Computed values

PBE+D3(BJ) gives substitutional S on the Te site in Hf₃Se₄Te₂ (space group P3̄m1, trigonal) (substituted fraction x = 1/8) a mean density of states in a window of roughly ±0.4 eV centred on E_F of 0.175 states/eV per atom.

GGA-PBE gives a neutral N interstitial defect in TaNbC₂ (space group R3̄m, rhombohedral) (cell size N_atoms = 28) a mean density of states in a window of roughly ±0.4 eV centred on E_F of 0.309 states/eV per atom.

PW91 gives a slab cut parallel to the (0001) plane of Sb (film thickness ~7 Å) (remark: doubtful) a mean density of states in a window of roughly ±0.2 eV centred on E_F of 0.077 states/eV per atom.

r²SCAN predicts that a neutral vacant O site in cubic SrTiO₃ (space group Pm3̄m, cubic) (cell size N_atoms = 40) has a calculated widest DOS gap near the Fermi level E_F of 2.441 eV and a calculated energy separation between the highest filled and lowest empty states of 0.000 eV. Experimentally, undoped SrTiO3 (cubic perovskite, Pm-3m) has a band gap of 3.1 eV.

PET-OMat-S (machine-learned potential) predicts that Pd2Ni3 (space group Immm) has a Voigt–Reuss–Hill shear modulus of 61.42 GPa and a Young's modulus E in the Hill approximation of 165.5 GPa.

GGA-PBEsol gives β-quartz GeO₂ a theoretical density of 3.526 g/cm^3, an average nearest-neighbor distance of 1.736 Å, a cell parameter a of 5.381 Å, a c of 5.897 Å and an average bond length from Ge to its 4 closest atoms of 1.736 Å. As measured, GeO2 (rutile, P42/mnm) has a density of 6.2777 g/cm³ (298 K, X-ray density).

HSE gives Ga2Al2SnO8 (space group C2/m) a calculated widest DOS gap near the Fermi level E_F of 4.842 eV and a calculated energy separation between the highest filled and lowest empty states of 4.842 eV.

r²SCAN gives LiC(010) (space group Immm, orthorhombic) (4.8 Å thick layer) an electron affinity χ of 2.31 eV.

SevenNet-l3i5+D3(BJ) (machine-learned potential) gives W substituting for Mo (next to 6 Se) in Mo2SSe3 (space group P3m1) (1 in 8) a ΔE_sub of 0.36 eV.

GGA-PBE gives W₂MoSi₆(001) (space group C222, orthorhombic) (19.7 Å thick layer) (remark: doubtful: it includes the strain energy of another functional's geometry) an E_surf of 2.03 J/m2.

GGA-PBE gives MgZn₃O₄ (space group P4̄3m, cubic) (remark: doubtful) a ⟨ε_∞⟩ of 4.442.

GGA-PBE predicts that a nanosheet of HfSn₂Te₄SSe (remark: doubtful: it includes the strain energy of another functional's geometry) has a mixing energy relative to isostructural HfSn₂S₅Se and HfSn₂Te₅Se sheets of -24.03 meV/atom.

WC predicts that a neutral In vacancy in LuAu2In (space group Fm-3m) (32-atom cell) has a mean density of states in a window of roughly ±0.4 eV centred on E_F of 0.415 states/eV per atom.

GGA-PBEsol gives PtGe₄(100) (space group P4/nbm, tetragonal) (12.0 Å thick layer) a work function Φ of 4.63 eV.

r²SCAN predicts that the (100) surface of GaAl2As3 (space group I-4m2) (6.0 Å film) has an ionization potential of 5.49 eV.

GGA-PBEsol predicts that K₆NbSbSe₈ (space group R3, rhombohedral) has a harmonic mean of the directional hole effective masses of 1.314 m_0 and a mixing enthalpy with respect to R3c K₃SbSe₄ and R3c K₃NbSe₄ of -4.170 meV/atom.